the aqueous conversion of [Zr(H3SiO4)2(OH)3(H2O)]⁻ (distorted octahedral, singlet, ligand bound by 2 O, protonated at O ×6) to [Zr(H2SiO4)(H3SiO4)(OH)2(H2O)2]⁻ (octahedral, singlet, ligand bound by 2 O, protonated at O ×5), balanced by liquid water; ligand, in any protonation state: silicate
functional: r2SCAN-D4/SMD//B3LYP-D4 with no outer waters
remark: not checked against measurements
standard ΔG at 25 °C: 18.7 kJ mol⁻¹

hydroxylated hexagonal La2O3(0001), with 10.0 OH per nm², reaction O-H* + O-AlEt2* → (O)2AlEt* + C2H6 (later ligand exchange; following O-H* + AlEt3 → O-AlEt2* + C2H6; the grafted Al is bonded to one O and one OH of the surface), 1.20 nm² cell
functional: HSE06-D3(BJ)//r2SCAN+rVV10
remark: r2SCAN+rVV10 missed its lab check on barriers; may be largely strain; other bonds change too
energy barrier: 1.10 eV
reverse barrier from the adsorbed products: 1.93 eV

S-deficient monolayer MoS<sub>2</sub> lacking one in 16 of the top-layer S atoms, etch step COF2(g) → COF (near the surface, with no covalent bond to it) + F (on 3 Mo) (COF2 breaking its C-F bond), 1.40 nm² cell
functional: r2SCAN+rVV10
fluorine–carbon separation in the transition state for the bond that breaks: 1.81 Å
lower bound on the imaginary frequency of the transition state: 404 cm-1

otherwise H-terminated Si(111), band of the symmetric B-H stretch of BH2 bonded to Si (one mode per cell) at the reacting site after the step BH3(g) → BH2* + H* (at two neighbouring top atoms (bare Si and bare Si)), 1.2 nm² cell
functional: r2SCAN+rVV10
remark: the product may have lower forms
d<sub>avg</sub> of the bonds involved in the stretching mode: 1.194 Å
Cartesian IFC between the bonded atoms in the bond direction: 22.1 eV/Å²

gaseous CoF(iPr-amd)⁺, quintet, cation of: (N,N'-diisopropylacetamidinato)fluorocobalt
functional: r2SCAN-D4//ωB97X-D3(BJ)
remark: the triplet is spin-contaminated, so the true gap may differ much; a ground state's spin is unsure
spin-state splitting E<sub>triplet</sub> − E<sub>quintet</sub> (no ZPE): 0.16 eV

4H-silicon carbide, point defect Li<sub>C</sub>, 4H polytype, quasi-cubic (k) C site, charge +1, Li relaxed off the site, like an interstitial beside a vacancy, no free-carrier scattering, averaged over directions
functional: r2SCAN + T-matrix and Boltzmann transport
remark: this method missed its lab check on dopants that give free carriers; the defect's scattering is probably a little low; rough, as it's largely extrapolated to long waves
κ<sub>L</sub> at 300 K with 1 × 10²¹ defects/cm³: 50.9 W m⁻¹ K⁻¹

substitutional tantalum on an nickel site in a-Ni<sub>50</sub>Ta<sub>50</sub>, mean over sites
functional: PBEsol on r2SCAN geometries
remark: not checked against measurements; a learned potential made the glass; some hops end in hardly any well; only 1 site gave a value; sites were chosen for an easy hop of the host's atom
barrier to jump into a neighbouring Ni vacancy: 2.97 eV

pre-reaction complex for the gas-phase abstraction reaction Pt(CH<sub>3</sub>)<sub>2</sub>(CO)<sub>2</sub> + CH<sub>3</sub> → Pt(CH<sub>2</sub>)(CH<sub>3</sub>)(CO)<sub>2</sub> + CH<sub>4</sub>, doublet
functional: r2SCAN-D4//ωB97X-D3(BJ)
remark: not checked against measurements
enthalpy relative to the separated reactants at 298 K: -21.8 kJ mol⁻¹

amorphous Ga-Zn oxide (Ga:Zn = 1:1), O atom (bonded to 3 Ga; 2.53 Å from the defect) at interstitial H (charge -1; as H on metal; nearest metals Zn at 1.7 Å, Ga at 1.8 Å, Zn at 3.1 Å, Zn at 3.2 Å and Ga at 3.2 Å)
functional: LAK on r2SCAN geometries
remark: such values missed their lab check; a learned potential made the glass; usually not the lowest form at this charge
C_Q(¹⁷O): 5.62 MHz

aluminum nitride (AlN), V<sub>Al</sub>-Zn<sub>Al</sub> associate, charge 0, spin 1, about Cs symmetry, nucleus: Al with 4 N at 1.84 to 1.89 Å, 1.89 Å from the atom with the most spin, mean of 2 alike
functional: DD-PBE0 on HSE06 geometries
remark: the ground state is unsure; may be spin-contaminated; the isotropic part lacks core polarization
²⁷Al Fermi contact coupling A<sub>iso</sub>: -14.1 MHz
b(²⁷Al) = (A<sub>∥</sub> − A<sub>iso</sub>)/2: 0.62 MHz

amorphous In-Zn-O with In:Zn = 1:2, In atom (with a share of the trapped electrons; neighbours O at 2.16, 2.21, 2.23 and 2.26 Å; nearest metal Zn at 2.63 Å; 2.59 Å from the defect) at interstitial H (charge -1; as a hydroxyl; nearest metals Zn at 2.4 Å, Zn at 2.4 Å, Zn at 2.4 Å, Zn at 2.4 Å and In at 2.5 Å)
functional: r2SCAN
remark: such values missed their lab check, which had only other elements; a learned potential made the glass; it may ionize in a larger cell; metals trap two of the electrons, and in HSE06 such forms are almost never as stable as charge +1
¹¹⁵In nuclear quadrupole coupling constant (C_Q): -325 MHz
electric field gradient asymmetry parameter: 0.50

gas-phase protolysis Cu(P(CH3)3)Cp + HCOOH → Cu(P(CH3)3)(HCOO) + CpH
functional: ωB97M-V//ωB97X-D3(BJ)
remark: this method missed its lab check on transition metals' reaction enthalpies
H(products) − H(reactants) at 298 K: 4.6 kJ mol⁻¹
reaction Gibbs free energy (T = 100 °C, p = 1 bar): -3.2 kJ mol⁻¹
reaction Gibbs free energy (T = 200 °C, p = 1 bar): -5.1 kJ mol⁻¹
reaction Gibbs free energy (T = 300 °C, p = 1 bar): -6.9 kJ mol⁻¹
reaction Gibbs free energy (T = 400 °C, p = 1 bar): -8.7 kJ mol⁻¹

individual Mg atom on the (100) surface of Ta
functional: RPBE
remark: the same calculation in r2SCAN+rVV10 missed its lab check on metal adatoms
adatom adsorption energy, E<sub>ads</sub> = E(slab+atom) − E(slab) − E(atom): -1.320 eV

tantalum hemicarbide (Ta<sub>2</sub>C) in P-3m1, trigonal, point defect Ir<sub>i</sub>
functional: r2SCAN
Ir Bader charge: -2.03 e
Ir site moment, m(Ir): 0 Bohr magnetons
defect relaxation volume: 20.9 Å3
shortest iridium-tantalum distance: 2.32 Å

vacant oxygen site near the boundary between amorphous SiO<sub>2</sub> and the (-201) face of β-phase Ga<sub>2</sub>O<sub>3</sub>, 5.8 Å into the amorphous SiO2 from interface 2, at a site bonded to 2 Si
functional: r2SCAN
remark: one site in one model; shallow levels aren't counted
favoured charge state q at E<sub>F</sub> = E<sub>VBM</sub> of β-Ga<sub>2</sub>O<sub>3</sub>: 2 e
most stable charge state q with Fermi level at the conduction-band minimum of β-Ga<sub>2</sub>O<sub>3</sub>: 0.00 e

4-atom Mn cluster on θ-TaN(0001) terminated by one monolayer of NH in the next N positions, lowest heaped or upright form
functional: PBEsol
remark: an idealized termination
minimum intra-cluster Mn-Mn bond length: 2.28 Å
nearest-neighbor distance to a surface N atom: 1.94 Å
total Bader charge of the cluster: 1.54 e
total Hirshfeld spin moment of the cluster: 0.4 Bohr magnetons
cluster/support interaction energy with the isolated cluster kept at its adsorbed geometry (positive for attraction): 6.95 eV

niobium diboride (NbB<sub>2</sub>) in P6/mmm, hexagonal, point defect Ga<sub>B</sub>
functional: RPBE on r2SCAN geometries
remark: not checked against measurements
heat of solution of gallium (references: bulk Ga and bulk B): 3.65 eV

reaction Hf(N(CH3)2)3N* + H* → Hf(N(CH3)2)2N* + HN(CH3)2* on Hf/N-terminated HfN(100)
functional: rev-vdW-DF2
remark: this method missed its lab check; a much lower path may exist
E<sub>a</sub> relative to separately adsorbed reactants: 2.12 eV

O interstitial near the Si(110) interface with SiO<sub>2</sub>, 4.8 Å into the amorphous SiO2 from interface 1, bonded to 2 Si at charge 0, bonded to 2 Si at charge -2
functional: HSE06
remark: one site in one model; one charge is only metastable; the defect moves or rebonds away from this site; not converged with the cell's size; its depth differs with its charge; this method missed its lab check; includes rebonding
mass-weighted displacement ΔQ between charge states -1 and -2: 11.1 amu^½ Å

hydroxylated monoclinic HfO2(-111), with 2.3 terminal OH and 2.3 bridging OH per nm², reaction O-H* + SiH4 → O-SiH3* + H2 (first ligand exchange), 1.31 nm² cell
functional: r2SCAN+rVV10
ZPE contribution to the adsorption energy of the intact reactant: 0.13 eV
change in zero-point energy from isolated reactants to isolated products: -0.13 eV

the reaction Mo(PF3)6* → Mo(PF3)5* + PF3* on Mo(110) precovered with 1.7 PF3 per nm², 1.75 nm² cell
functional: optB88-vdW//rev-vdW-DF2
remark: the same calculation in rev-vdW-DF2 missed its lab check on clean surfaces' barriers; a lower path, on which other bonds change too, may exist; only an estimate, as no saddle converged; the clean surface's value is doubtful
TS energy shift, covered minus clean surface, gas-referenced: 0.02 eV

pristine iridium (111) substrate, O atom (in C3NiO3; bonded to C; O-C 1.16 Å; one of 2 alike) of the adsorbed product of the step Ni(CO)4 → Ni(CO)3* + CO*, coverage 0.98 per nm²
functional: PBEsol ΔSCF on r2SCAN+rVV10 geometries
remark: not checked against measurements; the product may have lower forms
O 1s BE shift (after adding the work function of the surface without adsorbates, reference: O attached to C in Ni(CO)<sub>4</sub> vapor): -3.30 eV

amorphous SiO<sub>2</sub> with 4.1 OH/nm², band of the bend of OH bonded to Hf and Si (mixed with the Si-O stretch of O bonded to Hf and Si; the higher in wavenumber of 2 such; one mode per cell) at the reacting site after the step (O)2HfCl2* + H2O → (O)2HfCl(OH)* + HCl (earlier: HfCl4 binds at O-H and loses Cl as HCl, then the grafted group loses Cl as HCl to another O-H), 1.5 nm² cell
functional: rev-vdW-DF2
remark: not checked against measurements; one small patch, and a learned potential made the glass; the product may have lower forms
out-of-plane IR intensity per cell: 2.9 km/mol

tetragonal molybdenum monoboride
functional: HSE06
remark: not checked against measurements
Sharvin conductance per unit area through the (001) plane: 0.576 ×10¹⁵ S/m²
Sharvin conductance per unit area through the (100) plane: 0.771 ×10¹⁵ S/m²
Sharvin conductance per unit area through the (110) plane: 0.755 ×10¹⁵ S/m²
Sharvin conductance per unit area through the (101) plane: 0.768 ×10¹⁵ S/m²
Sharvin conductance per unit area through the (111) plane: 0.752 ×10¹⁵ S/m²
average Sharvin conductance per unit area over all plane orientations: 0.712 ×10¹⁵ S/m²